DFT results

Crystal, Space group, System, Theory, Remark, Result
Sc2PBi, "R-3m, #166", "zirconium incorporated on the scandium sublattice (Zr_Sc), 1 out of 14", DFT (PBEsol), -, DOS near E_F (about ±0.4 eV) 0.548 states/eV per atom
TaW5As6, Amm2, -, PET-OMAD-S (machine-learned potential), -, bulk modulus K 202 GPa
barium lanthanum sulfide (BaLa5S8), "I-4, #82", "neutral barium on the lanthanum site (Ba_La) (site 1 of 2), 28-atom simulation cell, with respect to the elemental phases", PET-OMat-S (machine-learned potential), -, formation energy E_f 0.04 eV
lithium thallium iodide (Li2TlI3), "P-4m2, #115", "neutral vacant thallium site (Vac_Tl), 48-atom supercell", HSE06 hybrid DFT, -, calculated largest energy gap near the Fermi level 3.672 eV; total magnetization of the cell 1 Bohr magnetons; largest local spin magnetic moment μ_spin 0.051 Bohr magnetons
LaRhGa5, P4/mmm, "neutral B interstitial, 28-atom cell", v2-sregTM, -, DOS near E_F (about ±0.4 eV) 0.361 states/eV per atom
Ga8P7As, "P1, #1", "neutral vacant gallium site (Vac_Ga) (site 2 of 8), 32-atom supercell", r2SCAN meta-GGA, "doubtful: the moment doesn't fit the electron count, so bands are partly filled on this k-mesh", total magnetization of the cell 1.448 Bohr magnetons; largest local spin magnetic moment μ_spin 0.310 Bohr magnetons
Sc8As4SbPSe2, C2/m, -, r2SCAN meta-GGA, -, DOS near E_F (about ±0.4 eV) 0.295 states/eV per atom; mixing enthalpy with respect to P2/m Sc4As2PSe and P2/m Sc4As2SbSe 10.29 meV per atom
intermetallic SrScPt2Zn, "I-4m2, #119", -, r2SCAN+SOC, doubtful: it includes the strain energy of another functional's geometry, formation energy from the elements -0.94 eV/atom
Cd4Zn2STe5, Cm, "Se substituting for Te (site 1 of 5), 1 in 15", r2SCAN meta-GGA, -, a-axis length 19.37 Å; length of lattice vector b 4.425 Å; lattice parameter c 8.860 Å; average distance from the dopant site to its 4 nearest neighbors 2.614 Å; change in average atomic volume -1.127 %
iron niobium germanide (FeNbGe2), "P4/nmm, #129", "(100)-oriented surface, 3.6 Å slab", PBEsol+DMFT, -, highest long-lived on-site d-electron moment in the paramagnetic (PM) phase 0.991 Bohr magnetons; largest instantaneous d-electron local moment 1.991 Bohr magnetons; quasi-particle mass in units of the bare band mass 1.884
InBN2 (110), "I-42d, #122", 9.5 Å slab, HSEsol, -, "calculated direct gap E_g,dir 2.313 eV"
zinc tantalum nitride (ZnTa2N4), "I4_1/amd, #141", "copper incorporated on the zinc sublattice (Cu_Zn), 1 out of 4", r2SCAN meta-GGA, -, a-axis length 6.165 Å; lattice parameter c 8.730 Å; average distance from the dopant site to its 4 nearest neighbors 2.047 Å; change in average atomic volume -0.209 %
barium lead tin oxide (BaPbSn2O6), "Pmm2, #25", -, HSE06 hybrid DFT, -, calculated largest energy gap near the Fermi level 2.733 eV; calculated energy gap between occupied and unoccupied states 2.733 eV
scandium indium aluminum nitride (Sc2InAlN4), "Cmmm, #65", "neutral aluminum on the indium site (Al_In), 48-atom supercell", DD-r2SCANH, -, calculated largest energy gap near the Fermi level 2.138 eV; calculated energy gap between occupied and unoccupied states 2.138 eV
intermetallic TaCu3, "P4/mmm, #123", "neutral vacant copper site (Vac_Cu) (8-fold site), Cu-rich environment, 32 atoms per supercell", r2SCAN+D3(BJ)-ATM+SOC, -, formation energy E_f 1.10 eV
intermetallic Co8Ga, "I4/mmm, #139", -, r2SCAN meta-GGA, -, lowest zone-centre optic mode frequency (negative when imaginary) 156.5 cm^-1
lanthanum gold gallium germanide (La3AuGa3Ge2), "P-62m, #189", -, vdW-DF2, -, DOS near E_F (about ±0.2 eV) 0.526 states/eV per atom
TaCs2Br4I2, "I4/mmm, #139", -, DFT (PBEsol), -, formation energy from the elements -1.37 eV/atom
Ga5As2Sb3 (100), "I-4m2, #119", 4.2 Å slab, HSE06 hybrid DFT, -, surface energy γ 0.44 J/m2
intermetallic CoCu6Al3, "P3m1, #156", -, LDA+SOC, -, DOS near E_F (about ±0.4 eV) 0.476 states/eV per atom; largest local spin magnetic moment μ_spin 0.800 Bohr magnetons; maximum absolute local orbital moment 0.071 Bohr magnetons
Bi3AgO4Br2, "Amm2, #38", -, HSE06 hybrid DFT, -, "calculated direct gap E_g,dir 3.013 eV"
Pt2TaSSe5, "Cm, #8", "neutral vacant selenium site (Vac_Se) (site 1 of 5), 36-atom simulation cell, with respect to the elemental phases", DFT-LDA, doubtful: it includes the strain energy of another functional's geometry, formation energy E_f 0.83 eV
intermetallic TiMnRhSn, "F-43m, #216", "neutral rhodium on the manganese site (Rh_Mn), 32-atom supercell", r2SCAN meta-GGA, "doubtful: the moment doesn't fit the electron count, so bands are partly filled on this k-mesh", total magnetization of the cell 15.48 Bohr magnetons; largest local spin magnetic moment μ_spin 2.972 Bohr magnetons
intermetallic RuCu3Zn4, "P4/mmm, #123", "neutral ruthenium on the zinc site (Ru_Zn), 32-atom simulation cell, with respect to the elemental phases", DFT-LDA, doubtful: it includes the strain energy of another functional's geometry, formation energy E_f 1.06 eV